Within SevenNet-0 (machine-learned potential), CaCo3CuB (P6/mmm) (remark: without LO-TO splitting) is found to have a top zone-centre optical mode of 641 cm-1.